Simulation summary

According to DFT (r2SCAN), Te$_{3}$Ti$_{2}$ [No. 148] (-3% biaxial strain parallel to (10-10)) has a c-axis length of 18.44 Å, a density ρ of 6.529 g/cm^3, an average nearest-neighbor distance of 2.744 Å, a minimum first-shell distance around Ti of 2.730 Å, a longest Ti–X distance (X = first-shell neighbor) of 2.953 Å and a lattice strain perpendicular to the (10-10) planes of 2.062 %.
According to r²SCAN+SOC, RuSiZr [No. 62] (+2.4% axial strain in the [001] direction) has a mean density of states in a window of roughly ±0.4 eV centred on E$_{F}$ of 0.464 states/eV per atom.
At the DFT-LDA level, Ag$_{2}$MgSe$_{3}$SiTe [No. 8] shows a calculated E$_{gap}$ of 0.42 eV.
According to evGW@r²SCAN, F$_{6}$MoNi [No. 148] (+1.2% axial strain in the [0001] direction) has a calculated direct band gap of 4.523 eV.
According to HSE12, silver tetracyanoborate (AgBC$_{4}$N$_{4}$) [No. 215] (+1.6% biaxial strain parallel to (001)) has an absorption edge at α = 10 μm⁻¹ of 6.639 eV, a reflectivity at 589 nm of 4.803 %, a real refractive index (589 nm) of 1.561, an extinction coefficient κ (λ = 589 nm) of 0.000, a real refractive index (193 nm) of 2.014 and an extinction coefficient κ (λ = 193 nm) of 0.002.
According to HSE06+BSE, actinium sesquioxide (Ac$_{2}$O$_{3}$) [No. 164] (-2% biaxial strain parallel to (0001)) has a binding energy of the lowest zero-momentum exciton of 0.487 eV and a BSE refractive index at 589 nm of 2.183.
At the DFT (r2SCAN) level, Cd$_{2}$GeSe$_{4}$ [No. 39] shows an enthalpy of formation of -0.49 eV per atom.
According to PET-OMAD-S+D3(BJ) (machine-learned potential), indium(II) sulfide (InS) [No. 164] has a bulk modulus B$_{0}$ of 42 GPa.